Computed values

According to r2SCAN, an O atom (neighbours Ga at 1.84 Å (which has 5 O), Ga at 1.85 Å (4 O), Zn at 1.91 Å (4 O)) in InGaZnO$_{4}$ in the amorphous state (defect-free, quenched sample 7) (remark: not checked against measurements; a learned potential made the glass) has an initial-state O 1s core-level shift (CLS) from the mean O binding energy in the defect-free film of 0.47 eV.